Calculated properties

Compound & Case & Functional & Remark & Result \\
\hline
Ta(HI)(NH)I4 adsorbed on N-terminated ε-TaN(10-11) & - & rev-vdW-DF2 & some starts fell apart, so it may be short-lived & shortest adsorbate-to-substrate I–Ta bond distance 2.95 Å; shortest adsorbate-to-substrate N–Ta bond distance 2.13 Å; longest tantalum-iodine bond length in the adsorbate 3.13 Å; I–H bond length in the adsorbate 1.66 Å; Ta–N bond length in the adsorbate 1.97 Å; Ta–H bond length in the adsorbate 2.13 Å \\
I_ad on the Si-terminated TaSi$_{2}$(10$\bar{1}$2) slab already carrying 17.7 Ta adatoms per nm² & 1.53 nm² cell & rev-vdW-DF2 & the surface itself rearranges; the layer has a lower arrangement that the search missed & shortest adsorbate-to-substrate I–Ta bond distance 2.95 Å \\